DFT results

r²SCAN predicts that Tutton salt Rb₂Mg(SO₄)₂·6H₂O has an electron density-of-states effective mass of 0.52 m_0, a NC (300 K) of 9.4e+18 cm^-3, an energy offset of the second conduction band from the first of 0.84 eV, an effective hole mass for density of states calculations of 34 m_0, an effective density of states at the valence band edge at 300 K of 5e+21 cm^-3 and an E(VB) − E(VB−1) of 0.00 eV.

r²SCAN gives Nd₃Zn₁₁ (Immm, #71) a L* value of 81, an a* value of 2, a CIELAB yellow-blue coordinate b* of -1 and a C* of 2.

r2SCAN+rVV10 predicts that K₂BaSn₂S₄ (C2/m, #12) has a NN Sn–S separation of 2.51 Å, a NN Ba–S separation of 3.06 Å and a NN K–S separation of 3.23 Å.

r²SCAN predicts that Y₃Ni₈In (R3m, #160) has a 11 component of the elastic stiffness tensor in Voigt notation of 210 GPa, a 12 component of the elastic stiffness tensor in Voigt notation of 103 GPa, a 13 component of the elastic stiffness tensor in Voigt notation of 91.3 GPa, a 33 component of the elastic stiffness tensor in Voigt notation of 221 GPa, a 44 component of the elastic stiffness tensor in Voigt notation of 46.9 GPa and a 14 component of the elastic stiffness tensor in Voigt notation of -11.2 GPa.

r²SCAN predicts that CaPt₂Al (P6₃/mmc, #194) has a volume per atom of 19.2 A^3/atom.

r²SCAN predicts that YNi₄P₂ (R3̄m, #166) has a NN Ni–P separation of 2.23 Å and a NN Y–P separation of 2.92 Å.

r²SCAN gives hexagonal diamericium trioxide a convex hull distance ΔE_hull of 26 meV atom⁻¹, a cohesive energy per atom of 5.81 eV atom⁻¹, a density ρ of 12.01 g/cm^3 and a formation energy E_f calculated with spin–orbit coupling (SOC) of -3.258 eV atom⁻¹. Measurements on it find a density of 11.77 g/cm³ (α, hexagonal). Measurements on AmO1.5 (alloy, hexagonal, P-3m1) find a formation enthalpy of -845 kJ/mol (298 K, solution microcalorimetry).

r2SCAN+rVV10 gives K₂As₃ (Fmmm, #69) an avg. Bader charge (K) of 0.78 e and an avg. Bader charge (As) of -0.52 e.

r²SCAN predicts that AcGeIrO₆ (P3̄1c, #163) has an average QTAIM atomic volume of Ac of 22.6 Å³, an average QTAIM atomic volume of Ge of 6.2 Å³, an average QTAIM atomic volume of Ir of 11.6 Å³ and an average QTAIM atomic volume of O of 13.7 Å³.

r2SCAN+U predicts that Li₃Ni₃FeO₈ (P1̄, #2) has a NN Ni–O separation of 1.86 Å, a NN Fe–O separation of 2.00 Å and a NN Li–O separation of 2.00 Å.

r²SCAN predicts that Rb₃Ga₂F₉ (P6₃/mmc, #194) has a convex hull distance ΔE_hull of 28 meV atom⁻¹, a cohesive energy per atom of 4.14 eV atom⁻¹ and a density ρ of 3.96 g/cm^3.

r2SCAN+rVV10 gives BaGe₃Se₄ (Pm, #6) a volume per atom of 26.3 A^3/atom.

r2SCAN+rVV10 predicts that AgCuSb₂Se₄ (C2, #5) has a N(EF) of 0.017 per eV per atom.

r2SCAN+rVV10 predicts that Rb2PtSb2 (Cmcm) has an avg. Bader charge (Rb) of 0.75 e, an avg. Bader charge (Pt) of -0.85 e and an avg. Bader charge (Sb) of -0.33 e.

r2SCAN+U gives cupric sulfate (CuSO₄) (P4̄2c, #112) an avg. Bader charge (Cu) of 1.28 e, an avg. Bader charge (S) of 4.05 e and an avg. Bader charge (O) of -1.33 e.

r²SCAN predicts that LaAgAu4 (F-43m) has a 11 component of the elastic stiffness tensor in Voigt notation of 145 GPa, a 12 component of the elastic stiffness tensor in Voigt notation of 100 GPa and a 44 component of the elastic stiffness tensor in Voigt notation of 19.9 GPa.